Calculated properties

Crystal, System, Method, Remark, Result
TiN(111) slab capped by a complete layer of NH in place of the next N plane, "Cl atom (bonded to Al; accepting 2 H bonds from N; one of 3 alike) of intact adsorbed AlCl3, adsorption density 1.08 nm⁻²", r2SCAN ΔSCF on r2SCAN+rVV10 geometries, not checked against measurements; an idealized termination; a bond of the surface opens, "BE(Cl 2p3/2) + Φ(adsorbate-free surface) − BE(Cl 2p3/2, Cl bonded to Al in AlCl₃ gas) -4.81 eV; Cl 2p3/2 BE shift, initial-state part (adsorbate-free surface WF added, reference: Cl bonded to Al in gas-phase AlCl₃) -2.98 eV; Cl 2p3/2 BE shift due to final-state effects, referenced to Cl bound to Al in AlCl₃ vapor (WF of the adsorbate-free surface added to the BE) -1.83 eV"
amorphous ternary oxide containing gallium and zinc in a mole ratio of 5 to 1, "O atom (of a hydroxyl; neighbours Ga at 1.89 Å (which has 5 O), Ga at 1.89 Å (4 O); H at 1.001 Å; 1.0 Å from the defect) at interstitial H (charge -1; as a hydroxyl; nearest metals Ga at 2.4 Å, Ga at 2.5 Å, Ga at 2.5 Å, Ga at 2.6 Å and Zn at 2.6 Å)", LAK on r2SCAN geometries, such values missed their lab check; a learned potential made the glass; metals trap two of the electrons; includes a lasting rearrangement of the glass, ¹⁷O C_Q 6.92 MHz; η_Q 0.35
baddeleyite-type hafnium dioxide, "S_O–N_O complex, charge 0, spin 1/2, on the O site with 4 Hf at a mean 2.20 Å and the O site with 3 Hf at a mean 2.08 Å, about C1 symmetry, nucleus: Hf with 5 O at 2.06 to 2.25 Å, 1 N at 2.18 Å and 1 S at 2.59 Å, 2.18 Å from the atom with the most spin", r2SCAN on HSE06 geometries, this charge is never the stable one; the isotropic part lacks core polarization, ¹⁷⁷Hf Fermi contact hyperfine interaction -15.4 MHz; axial part (A∥ − A_iso)/2 of the ¹⁷⁷Hf hyperfine tensor 1.96 MHz
Ir(111) with no preadsorbed species, "band of the symmetric C-H stretch of CH3 bonded to Al (one mode per cell) at the reacting site before the step Cl* + AlMe2* → AlMe2Cl (earlier: AlMe2Cl monomer dissociates at its bond to Cl), lateral cell size 1.0 nm²", PBEsol, not checked against measurements, out-of-plane IR intensity per cell 1.8 km/mol